First-principles data

| Formula | Space group | Case | Method | Remark | Result |
|---|---|---|---|---|---|
| Pt4PdMn5 (11-1) | C2/m | - | DFT (r2SCAN) | - | work function 4.25 eV |
| Fe6H | C2/m | - | DFT (r2SCAN) | - | E_form 0.01 eV atom⁻¹ |
| V3NaS6 | P-1 | no spin | DFT (r2SCAN) | - | E_form -1.11 eV atom⁻¹ |
| Pd2MnMg | Pmma | - | DFT (r2SCAN) | - | ρ 7.85 g/cm^3; cohesive energy per atom 3.81 eV atom⁻¹; total density of states (TDOS) at E_F 0.308 per eV per atom |
| ZnAg2Tc | P4/nmm | - | DFT (r2SCAN) | - | E_form 0.10 eV atom⁻¹ |
| ZnSb2Te4 | P-3m1 | - | HSEsol | - | calculated E_g 0.61 eV |
| SnSrC | Cmce | - | DFT (r2SCAN) | - | E_form -0.47 eV atom⁻¹ |
| MgSr2P2 | Cmc21 | - | r2SCAN+rVV10 | - | calculated E_g 1.61 eV |
| KFeCrV2O9H | P21/m | - | hybrid DFT (HSE06) | - | calculated E_g 2.37 eV |
| Cu2MoO6 | C2/m | - | r2SCAN+rVV10 | - | ρ 4.70 g/cm^3; ΔE vs. competing phases 57 meV atom⁻¹; cohesive energy per atom 4.74 eV atom⁻¹ |
| ZrScMgN3 | R3m | - | hybrid DFT (HSE06) | - | calculated E_g 2.47 eV |
| YMn2Si2 | I4/mmm | (105) surface | DFT (r2SCAN) | - | work function 3.62 eV |
| LiCrB2O6H | P-1 | - | r2SCAN+U | - | ρ 3.55 g/cm^3; ΔE vs. competing phases 100 meV atom⁻¹ |
| MnVLu2C3 | Cm | - | DFT (PBEsol) | - | bulk modulus B 169 GPa |
| In4C4PH12ClF12 | R3m | - | DFT (r2SCAN) | - | ρ 3.62 g/cm^3; ΔE vs. competing phases 39 meV atom⁻¹; cohesive energy per atom 3.90 eV atom⁻¹ |
| Cu2Pd6Ti12Hf5 | I4/mmm | - | DFT (PBEsol) | - | mean atomic volume 16.4 Å3/atom |
| MgZnNiPtS4 | P4/nmm | - | r2SCAN+rVV10 | - | E_form -0.75 eV atom⁻¹ |
| Tc8MnCu6CaO24 | R3 | - | r2SCAN+U+rVV10 | the magnetic order is undecided | site magnetic moment (max.) 4.46 μB; spontaneous magnetization 0.03 T; E(lowest non-FM order) − E(FM) -209 meV per magnetic atom |
| Ir2Co6B | P42/m | double counting: fixed, bands: pbesol, kelvin: 600 | PBEsol+DMFT at 600 K with a fixed double counting, paramagnetic | - | calculated paramagnetic-phase band gap from dynamical mean-field theory 0.0 eV; ratio of the DMFT effective mass to the band mass 2.97; coefficient of the T-linear electronic heat capacity per formula unit in DMFT 226.7 mJ/(mol K²); largest dynamically screened local magnetic moment along a single axis in the paramagnetic phase (DMFT) 1.22 μB; largest DMFT instantaneous local moment m_inst along the spin quantisation axis 1.75 μB |
| Au2SbI | C2/m | - | DFT (r2SCAN) | - | calculated E_g 0.00 eV |
| MoSc2N4 | P63mc | - | DFT (r2SCAN) | - | magnetization M 0.00 μB/atom |
| GaCoSr2AsO3 | P4/nmm | - | DFT (r2SCAN) | - | mean atomic volume 14.9 Å3/atom |
| CuHgSbSe3 | P213 | - | r2SCAN+rVV10 | - | calculated E_g 1.16 eV |
| Mn3BaS4 | P2/c | - | hybrid DFT (HSE06) | - | calculated E_g 2.67 eV |